Simulation summary

Compound  Symmetry  Method  Volume [A^3/atom]
CoMg₂Zn₃  R-3m  r2SCAN+rVV10  14.7
Ba₃Se₂Te  P-3m1  PET-OMAD-S (machine-learned potential)  37.4